Simulation summary

r2SCAN predicts that the (10-10) surface of α-Zr (P63/mmc) (13.8 Å film) has an E_vac − EF of 3.83 eV. Experimentally, Zr (P63/mmc) has a work function of 4.12 eV (thermionic emission).
PBE gives an atomically thin sheet of ordered FeS₀.₅Se₀.₅ (remark: doubtful) an E_vac − EF of 4.82 eV.
PBE predicts that the (11-20) surface of WC-type MoN (P-6m2) (4.3 Å film) has an E_vac − EF of 4.09 eV. Experimentally, MoN (phase not stated) has a work function of 5.33 eV (capacitor top electrode material).
PW91 gives a (110)-oriented surface of Fe (Fm3̄m) (slab thickness = 10.8 Å) (remark: doubtful) an E_vac − EF of 4.11 eV. When Fe (phase not stated) is measured, the work function is 4.5 eV (single crystal, (110) face, stepped surface).
PBE gives a (112̄0)-oriented surface of ordered Hf₀.₇₅Ti₀.₂₅C (R3̄m) (slab thickness = 6.4 Å) an E_vac − EF of 3.26 eV.
PBE predicts that the (11-20) surface of GeSiC2 (R3m) (4.7 Å film) has an E_vac − EF of 4.97 eV.
PBE gives a (001)-oriented surface of HfP (Fm3̄m) (slab thickness = 13.1 Å) an E_vac − EF of 3.72 eV.
PBEsol gives a (001) film of ThSb (about 13 Å thick, with Bi for the outermost Sb) an E_vac − EF of 3.78 eV.